Calculated properties

When Cd2Zn4SeS5 (P1) is calculated with HSE06, the average nearest-neighbor distance around S (CN = 4) is 2.424 Å.
When HgCu2SiSeS3 (Cm, No. 8) is calculated with r2SCAN, the average nearest-neighbor distance around S (CN = 4) is 2.335 Å and the average nearest-neighbor distance around Se (CN = 4) is 2.452 Å.